Simulation summary

oxidation of the Ge–Si bond in the SiGe cluster model Ge(GeH3)(SiH3)(OH)-SiH3 by H2O2 in aqueous solution, 3 further explicit waters, etchant at 1 mol/L, an alternative to the lowest path found, multistep oxidation by ωB97M-V/SMD//B3LYP-D4 (remark: this method missed its lab check; rough, as a constrained structure stands in for a saddle; ωB97M-V's barriers for Ge and SiGe are far above those from measured etch rates) => free energy of activation ΔG_act (25 °C, max. rise from reactants or any prior minimum) 92.5 kJ/mol
the reaction SiBrCl3* → SiCl3* + Br* on Si-terminated tetragonal WSi2(112) by harmonic transition-state theory on optB88-vdW//rev-vdW-DF2 (remark: the same calculation in rev-vdW-DF2 missed its lab check on barriers) => base-10 logarithm of the forward reaction rate constant in s⁻¹ at 200 °C 8.4, base-10 logarithm of the forward reaction rate constant in s⁻¹ at 300 °C 9.1, base-10 logarithm of the forward reaction rate constant in s⁻¹ at 400 °C 9.6, log₁₀(k_−1/s⁻¹), reverse step, per site with θ = 1 for each reacting adsorbate, T = 300 °C -5.1, log10 of the reactive sticking probability at 300 °C -3.0